Simulation summary

CaAl3Ge [P1]
functional: PET-OMAD-S (machine-learned potential)
formation energy: -0.24 eV/atom

ScPtPdZn [I-4m2], (100) surface, 8.2 Å film
functional: rMS-RPBEl
work function: 3.88 eV

PdPtGe [#186], As substituting for Ge, 1 in 12
functional: optPBE-vdW
remark: doubtful: it includes the strain energy of another functional's geometry
substitution energy: 0.56 eV

ordered InP0.8As0.2 [#166], (11-20) face, 7.7 Å film
functional: PBEsol
remark: doubtful
density of states within about 0.2 eV of the Fermi level: 0.377 states/eV per atom

Hg6ZnSe3Te4 [#8], neutral Se on the Hg site (site 5 of 6), 42-atom cell, from the pure elements
functional: MS-PBEl
remark: doubtful: it includes the strain energy of another functional's geometry
formation energy: 1.44 eV

Nb2VC2 [#127]
functional: LDA
formation energy: -0.41 eV/atom

VMoAs4 [#8], (010) face, 4.9 Å film
functional: r2SCAN
density of states within about 0.2 eV of the Fermi level: 0.609 states/eV per atom

AgC4N3 [Ima2], Cu substituting for Ag, 1 in 4
functional: BEEF-vdW
remark: doubtful: it relaxed to a cell whose proportions differ from the given one's by over 8%
substitution energy: -0.40 eV

ordered In2Se0.5S0.5 [#12]
functional: r2SCAN
density of states within about 0.4 eV of the Fermi level: 0.235 states/eV per atom

Sn4GeS5Se5, neutral Se on the S site (site 4 of 5) in a sheet, 30-atom cell
functional: PBEsol
remark: doubtful
electron affinity: 5.58 eV

chalcopyrite cadmium germanium arsenide, Al substituting for Ge, 1 in 10
functional: r2SCAN
lattice constant a: 5.976 Å
lattice constant c: 11.30 Å
mean distance from the doped site to its 4 nearest neighbours: 2.448 Å
change in volume per atom: -0.089 %

CaPtN [#131], neutral N self-interstitial, 24-atom cell, from the pure elements
functional: LDA
remark: doubtful: it includes the strain energy of another functional's geometry
formation energy: 1.03 eV

TiPdIn [#194]
functional: r2SCAN
lattice constant a: 4.642 Å
lattice constant c: 5.543 Å

titanium monotelluride [#129], neutral missing Ti atom, 32-atom cell, Te-rich
functional: PET-OMAD-S (machine-learned potential)
remark: doubtful: it includes the strain energy of another functional's geometry
formation energy: 0.19 eV

β-uranium disilicide, (11-20) face, 8.0 Å film
functional: LDA
work function: 4.02 eV
experimental value: USi2 (phase not stated): work function 3 eV (thermionic emission)

GaAl6P4As3 [#44]
functional: r2SCAN
lattice constant a: 3.933 Å
lattice constant b: 27.54 Å
lattice constant c: 5.557 Å

NaAlSe2 [#122], (110) face, 7.0 Å film
functional: PBEsol+D3
remark: doubtful: it includes the strain energy of another functional's geometry
surface energy: 0.66 J/m2

geikielite (magnesium titanate), Ir substituting for Mg, 1 in 8
functional: PET-OMat-S+D3(BJ) (machine-learned potential)
substitution energy: 6.52 eV

SrNiSi [P213], (110) surface, 8.8 Å film
functional: HSE06
remark: doubtful: it includes the strain energy of another functional's geometry
surface energy: 1.04 J/m2

In6Ga2As4Sb3P [#42]
functional: r2SCAN
volume: 29.0 Å³/atom

Al2Se2Te [#109], Cl substituting for Se, 1 in 16
functional: r2SCAN
lattice constant a: 7.330 Å
lattice constant c: 10.81 Å
mean distance from the doped site to its 3 nearest neighbours: 3.033 Å
change in volume per atom: 0.326 %

FeCo2PtN [#123], neutral H interstitial, 30-atom cell, from the pure elements
functional: optPBE-vdW
remark: doubtful: it includes the strain energy of another functional's geometry
formation energy: 0.44 eV

Nb8As3P5 [Amm2], Si substituting for P (site 4 of 4), 1 in 10
functional: r2SCAN
substitution energy: 1.70 eV

Nb5IrRh4 [#123], (101) face, 8.4 Å film
functional: HSE06
remark: doubtful: it includes the strain energy of another functional's geometry
surface energy: 2.69 J/m2

D019 MoIr3, Cr substituting for Ir, 1 in 18
functional: HSE06
substitution energy: 0.96 eV

Pd2AsTe [#14]
functional: PBEsol
bulk modulus: 102 GPa

molybdenum ditelluride [#187]
functional: r2SCAN+rVV10
remark: doubtful
hole mass (harmonic mean over directions): 1.849 m_e

NiCu2Sn4 [#12]
functional: r2SCAN+rVV10
formation energy: -0.05 eV/atom

Mg2In4AlZnSn4 [#23]
functional: vdW-DF3-opt1
remark: doubtful: it includes the strain energy of another functional's geometry
energy of mixing from MgIn2ZnSn2 and MgIn2AlSn2 in the Ibam structure: 1.700 meV/atom

Mg3Nb6O11 [#164], Cu substituting for Mg (4-fold site), 1 in 6
functional: HSE06
remark: doubtful
calculated widest gap near the Fermi level: 0.752 eV
net spin moment of the cell: 0.999 μB

MgPt2Zn2Ga2 [R-3m], (11-20) surface, 10.8 Å film
functional: r2SCAN
density of states within about 0.2 eV of the Fermi level: 0.375 states/eV per atom

Cs3MnF7 [#127], K substituting for Cs (10-fold site), 1 in 12
functional: r2SCAN
net spin moment of the cell: 12 μB
largest spin moment on one atom: 2.573 μB